Calculated properties

Compound	Case	Functional	Remark	Zr 3d5/2 XPS peak position on a binding-energy scale zeroed at the adsorbate-free surface's vacuum level and calibrated with one measured line [eV]
hydroxylated monoclinic ZrO2(-111), with 4.5 bridging OH per nm²	surface Zr atom (bonded to 6 O, and to N of the adsorbate; 1.5 Å below the adsorbate-free surface's top heavy atom; one of 2 alike) beside the adsorbed product of the step O-H* + Zr(NEtMe)4 → O-Zr(NEtMe)3* + HNEtMe, coverage 0.75 per nm²	PBEsol ΔSCF on r2SCAN+rVV10 geometries	its lab check passed, but had no case like this; its calibration, in a metal, may not carry over; the product may have lower forms; less sure for a transition metal in a compound	185.74
hydroxylated α-cristobalite SiO₂(101) (single silanols, 4.9 OH/nm²)	Zr atom (in C6H18N3Zr; bonded to 3 N, and to 2 O of the surface) of the adsorbed product of the step O-H* + Zr(NMe2)4 → O-Zr(NMe2)3* + HNMe2, coverage 0.61 per nm²	r2SCAN ΔSCF on r2SCAN+rVV10 geometries	its lab check passed, but had no case like this; its calibration, in a metal, may not carry over; the product may have lower forms; less sure for a transition metal in a compound	186.16